DFT results

Within HSE06 hybrid DFT, BaZr₄(AsO₄)₆ (R3̄) is found to have a computed least direct gap of 6.49 eV and a computed band gap with spin-orbit coupling of 6.46 eV.

Within r2SCAN meta-GGA, MgSnAsP (Cc) is found to have a formation energy of -0.41 eV/atom.